WHfO₄ (P2₁, No. 4), (001) plane strained biaxially by +3%, remaining dimensions unchanged / PBE / ⟨dNN⟩: 2.097 Å / min. Hf–1NN distance: 2.093 Å / distance from hafnium to the furthest atom in its first coordination sphere: 2.240 Å
TaVN2 (P-6m2) / PET-OMAD-S (machine-learned potential) / C44: 197.4 GPa / ν (Hill average): 0.219 / longitudinal wave speed cL in a polycrystal: 7.292 km/s / polycrystalline transverse sound velocity: 4.375 km/s / Debye temperature from elastic constants: 678.2 K
B₂NAs (C2/m, No. 12) / r2SCAN+rVV10 (remark: doubtful: the cells may differ in a second way, such as a distortion that only some of them made, so their differences needn't come from the stated change) / cell volume per atom: 11 Å^3/atom
molybdenum ditelluride, two-dimensional (2D) nanosheet / HSEsol / calculated E_gap: 1.7 eV
Hf₇TaSi₈ (Pmmm, No. 47) / WC / DOS within ~0.4 eV of EF: 0.507 states/eV per atom
Al₈Co₄Dy (I4/mmm, No. 139) / PBE / cell volume per atom: 14 Å^3/atom
TaSiC₂ (P3m1, No. 156) / PET-MAD-S 1.6 (machine-learned potential) / enthalpy of formation: -0.1 eV/atom
SnGeSSe (Pmc2₁, No. 26), ε_biax = +2% in the (001) plane / rev-vdW-DF2 / a-axis lattice constant: 3.993 Å / lattice parameter b: 4.584 Å / unit-cell parameter c: 10.87 Å / D_calc: 5.049 g/cm^3 / ⟨dNN⟩: 2.580 Å / min. Ge–1NN distance: 2.526 Å